Simulation summary

r2SCAN on HSE06 geometries predicts that a nearest-neighbor B_Al–N_i pair in wurtzite AlN (P6_3mc) (charge 0, spin 1/2, about Cs symmetry, nucleus: N with 1 N at 1.36 Å and 3 Al at 1.88 to 1.94 Å, 1.36 Å from the atom with the most spin) has a CQ(¹⁴N) of -3.56 MHz and a Voronoi atomic spin population ρ of 0.238 electrons.

PBEsol ΔSCF on r2SCAN+rVV10 geometries gives a Cl atom (bonded to Sn; one of 2 alike) of intact adsorbed SnCl4 on CoSi2(111) (bare, Si-Co-Si termination) (coverage 0.91 per nm²) (remark: its lab check passed, but had no case like this; partly dissociated, with a bond stretched by over 18%; at best metastable, as a reacted form is lower) a BE(Cl 2p3/2) relative to the Fermi edge with single-line experimental calibration of 198.04 eV.

HSE06 on r2SCAN+rVV10 geometries gives Sn-substituted Pbca ZrO2 (antipolar orthorhombic), Sn/(all cations) = 6.25% (clamped to the polar phase's (111) plane at 0% biaxial strain, in its own lowest orientation, one quasi-random Zr30Sn2O64 cell) (remark: not checked against measurements) a calculated bandgap energy (counting any defect levels) of 5.26 eV.

HSE06 ΔSCF on r2SCAN+rVV10 geometries predicts that an N atom (in C6H17HfN2O; bonded to 2 C and Hf, and to Zr of the surface) of the adsorbed product of the step O-Hf(NEtMe)3* + H2O → O-Hf(NEtMe)2(OH)* + HNEtMe (earlier: Hf(NEtMe)4 binds at O-H and loses NEtMe as HNEtMe) on hydroxylated monoclinic ZrO2(-111), with 4.5 bridging OH per nm² (coverage 0.75 per nm²) (remark: not checked against measurements; the product may have lower forms) has a nitrogen 1s core-level shift (CLS) from the N site with 2 C and one Hf as nearest neighbours in an isolated Hf(NEtMe)4 molecule of -0.22 eV.